V2YGe2 in I4/mmm, #139
functional: SevenNet-0 (machine-learned potential)
E_form: -0.58 eV per atom

NaKTeBr6 in P312, #149
functional: LDA
E_form: -1.23 eV per atom

Zr2CTe in P6_3/mmc, #194
functional: r²SCAN
E_form: -1.08 eV per atom

CrBi2CuO6 in C2/m, #12
functional: r²SCAN+rVV10
E_form: -1.44 eV per atom